In2GaAl2P5 in R3m, +3.6% uniaxial strain along [1-100] by r2SCAN+rVV10 -> theoretical smallest direct gap 1.218 eV
ScInGa₂O₆ in R3, #146 by SevenNet-l3i5 (machine-learned potential) -> shear modulus (Hill average) 66.00 GPa, Young's modulus (Hill average) 174.1 GPa, elastic constant C11 291.0 GPa, elastic constant C12 148.1 GPa, elastic constant C13 94.84 GPa, elastic constant C33 218.2 GPa
MnFeCo₂Ni₄ in Pmm2, #25, +1% isotropic strain within the (010) plane by PBE -> net moment 1.45 μB per atom
PdCuSn8 in C222, +2.4% uniaxial strain along [100] by MACE-MPA-0 (machine-learned potential) -> volume 24.8 Å³ per atom
MgHg2Zn2S5 in Imm2 by PBE -> energy of formation -0.64 eV per atom
YGaN₂ in R3̄m, #166, using the YInN₂ cell parameters by PBE (remark: doubtful) -> mean electronic relative permittivity 10.73, long-wavelength refractive index (mean over directions) 3.276
FeRuP in Amm2, #38 by PBE -> net moment 0.70 μB per atom
TlGaSeTe in P6̄m2, #187 by PET-MAD-S 1.6+D3(BJ) (machine-learned potential) -> shear modulus (Hill average) 14.34 GPa, Young's modulus (Hill average) 36.79 GPa, elastic constant C11 66.18 GPa, elastic constant C12 22.18 GPa, elastic constant C13 10.75 GPa, elastic constant C33 43.45 GPa